Simulation summary

## CaCu3Fe4O12 (space group Im-3)
DFT-r2SCAN results
net spin moment: 0.65 μB per atom

## SrCaCu4S4 (space group P-3m1)
r²SCAN+rVV10 results
net spin moment: 0.00 μB per atom

## GeK2MgS4 (space group I-4)
DFT-r2SCAN results
net spin moment: 0.00 μB per atom

## Cl4MnTl (space group P-1)
DFT-r2SCAN results
net spin moment: 0.67 μB per atom

## Cl4MoZn (space group Cm)
r²SCAN+U+rVV10 results
net spin moment: 0.00 μB per atom

## Sr2NiMoO6 (space group I4/m)
r²SCAN+rVV10 results
net spin moment: 0.00 μB per atom

## BCo3O5 (space group P2/m)
r²SCAN+U results
net spin moment: 0.89 μB per atom

## RbMnH3 (space group R-3m)
r²SCAN+rVV10 results
net spin moment: 0.00 μB per atom